First-principles data

compound, case, method, remark, shortest adsorbate–surface O–Ti distance [Å]
"O3 adsorbed on TiN(111), with a full layer of F in the places of the next N", "coverage 1.08 per nm², intact", vdW-DF2, "an idealized termination; at best metastable, as a reacted form is lower in r2SCAN+rVV10; a bond of the surface opens", 2.07
methanol adsorbed on clean TiC(100), "coverage 0.82 per nm², intact", rev-vdW-DF2, -, 2.27